{"compound": "OH-terminated amorphous SiO2 (4.1 OH nm⁻²)", "system": "loss peak (mostly the O-H stretch of OH bonded to Si) in the infrared difference spectrum (after less before, reacting groups only, field normal to the surface, 20 cm-1 line width) of the step O-H* + O-Ru(C5H5)* → (O)2Ru* + CpH (earlier: RuCp2 binds at O-H and loses Cp as CpH), 1.5 nm² cell", "method": "r2SCAN+rVV10", "remark": "not checked against measurements; one small patch, and a learned potential made the glass; the product may have lower forms", "infrared intensity lost (per cell, as that of one line of the same height) [km/mol]": 31}